First-principles data

MoCl₅ adsorption complex on hydroxylated wz-ZnO(10-10) (3.0 terminal OH/nm², 3.0 bridging OH/nm², 3.0 H₂O/nm²), coverage 0.75 per nm², reacted: split into MoOCl4 (with O from the surface, unbound) and Cl (on Zn), 1 Mo-Cl bond opened by RPBE-D3//r²SCAN+rVV10 (remark: not checked against measurements; other products may be lower) → adsorption energy of the reacted state relative to the gas-phase molecule (negative if exothermic) -3.11 eV
Br₂/TiN(100) adsorption system with a bare substrate, coverage 0.86 per nm², reacted: split into 2 × Br (on Ti), 1 Br-Br bond opened by rev-vdW-DF2 (remark: the same calculation in r2SCAN+rVV10 missed its lab check) → adsorption energy of the reacted state relative to the gas-phase molecule (negative if exothermic) -4.35 eV